Simulation summary

rev-vdW-DF2 run on TaSnSe4 (space group P-3m1) finished: DOS near E_F (about ±0.2 eV) = 0.347 states/eV per atom
SCAN run on LaB₂ (lanthanum boride) (space group I4/mmm) finished: DOS near E_F (about ±0.2 eV) = 0.516 states/eV per atom, mean magnitude of the group velocity on the Fermi surface = 5.610 10⁵ m/s
PBE run on ZnIn intermetallic (space group Pmma), in the MgZn lattice finished: DOS near E_F (about ±0.2 eV) = 0.370 states/eV per atom
r²SCAN+rVV10 run on β-tin-type InSb (space group I-4m2) finished: DOS near E_F (about ±0.2 eV) = 0.385 states/eV per atom, mean magnitude of the group velocity on the Fermi surface = 12.56 10⁵ m/s
rev-vdW-DF2 run on NbMoS3Se (space group P3m1), at 0.5 GPa finished: DOS near E_F (about ±0.2 eV) = 0.469 states/eV per atom
PBE run on ordered Ta₀.₄Nb₀.₆N (space group R3̄m), pressure: 5 GPa finished: DOS near E_F (about ±0.2 eV) = 0.452 states/eV per atom
r²SCAN run on HfZr₂TiN₄ (hafnium zirconium titanium nitride) (space group Pmm2), +2% (001) biaxial strain, out-of-plane dimension fixed (remark: doubtful: the k-mesh, or the interpolation on it, may be too coarse) finished: DOS near E_F (about ±0.2 eV) = 0.303 states/eV per atom
PBE run on Ru₂PdIrSi₂ (ruthenium palladium iridium silicide) (space group P6̄m2), in the Ru₂PdNiSi₂ lattice finished: DOS near E_F (about ±0.2 eV) = 0.809 states/eV per atom
PBE run on rock-salt ZrN (space group Fm-3m) finished: DOS near E_F (about ±0.2 eV) = 0.326 states/eV per atom, mean magnitude of the group velocity on the Fermi surface = 10.35 10⁵ m/s
PBEsol run on CaTiB₄C₄ (space group P4/m), -2% equibiaxial strain in (001) finished: DOS near E_F (about ±0.2 eV) = 0.134 states/eV per atom, total energy per atom referenced to zero strain = 19.73 meV per atom, average in-plane stress (σ_xx + σ_yy)/2 (tensile > 0) = -17.59 GPa
LDA run on 1T-PtSe2 (space group P-3m1) finished: DOS near E_F (about ±0.2 eV) = 0.245 states/eV per atom, mean magnitude of the group velocity on the Fermi surface = 4.946 10⁵ m/s
r²SCAN run on RuPdGe (space group P4/nmm) finished: DOS near E_F (about ±0.2 eV) = 0.721 states/eV per atom, spin polarisation near the Fermi level = -24.68 %
LDA run on TiVSiGe (space group Pmm2), +2.4% equibiaxial strain in (001) finished: DOS near E_F (about ±0.2 eV) = 0.654 states/eV per atom
PBE+D3(BJ) run on TaPtAs₂Cl₂ (space group Pm) finished: DOS near E_F (about ±0.2 eV) = 0.287 states/eV per atom
PBE run on V₃Co₂NiSi₃ (vanadium cobalt nickel silicide) (space group P3m1), +1.6% axial strain along [11̄00] at fixed cross-section finished: DOS near E_F (about ±0.2 eV) = 0.472 states/eV per atom, spin polarisation near the Fermi level = 42.32 %, largest local spin magnetic moment μ_spin = 0.531 μ_B, total energy per atom referenced to zero strain = 2.750 meV per atom, uniaxial stress σ (positive in tension) = 4.199 GPa
WC run on CoCuSbP (space group P3m1) finished: DOS near E_F (about ±0.2 eV) = 0.535 states/eV per atom, mean magnitude of the group velocity on the Fermi surface = 4.966 10⁵ m/s
r²SCAN run on RuMoN₂ (ruthenium molybdenum nitride) (space group P3m1) finished: DOS near E_F (about ±0.2 eV) = 0.647 states/eV per atom, mean magnitude of the group velocity on the Fermi surface = 2.264 10⁵ m/s
LDA (VWN) run on Sc₅N₄P (space group C2/m), uniaxial [010] strain of -1.5% finished: DOS near E_F (about ±0.2 eV) = 0.086 states/eV per atom
PBEsol run on TiVSi₂ (titanium vanadium silicide) (space group Immm), uniaxial [001] strain of +3% finished: DOS near E_F (about ±0.2 eV) = 0.638 states/eV per atom, mean magnitude of the group velocity on the Fermi surface = 4.069 10⁵ m/s, total energy per atom referenced to zero strain = 4.357 meV per atom, uniaxial stress σ (positive in tension) = 3.798 GPa
PW91 run on RuPtPdNi intermetallic (space group Pmmm), +3% shear deformation between [001] and [010] finished: DOS near E_F (about ±0.2 eV) = 1.639 states/eV per atom, total energy per atom referenced to zero strain = 4.736 meV per atom, shear component of the stress tensor = 3.619 GPa
PBE run on AuB₃As₃ (space group Pm) finished: DOS near E_F (about ±0.2 eV) = 0.234 states/eV per atom
PBE run on FeCoB (iron cobalt boride) (space group Fmmm) finished: DOS near E_F (about ±0.2 eV) = 0.759 states/eV per atom, spin polarisation near the Fermi level = -23.86 %, largest local spin magnetic moment μ_spin = 1.962 μ_B
LDA run on Na3Au (space group Fm-3m) finished: DOS near E_F (about ±0.2 eV) = 0.263 states/eV per atom, mean magnitude of the group velocity on the Fermi surface = 8.651 10⁵ m/s, Voigt–Reuss–Hill shear modulus = 10.67 GPa, Hill Young's modulus E_H = 28.54 GPa, elastic constant C11 = 34.02 GPa, elastic constant C12 = 26.86 GPa
r²SCAN+rVV10 run on MoReS₃Se (space group P3m1) finished: DOS near E_F (about ±0.2 eV) = 0.367 states/eV per atom, spin polarisation near the Fermi level = 61.65 %, largest local spin magnetic moment μ_spin = 0.754 μ_B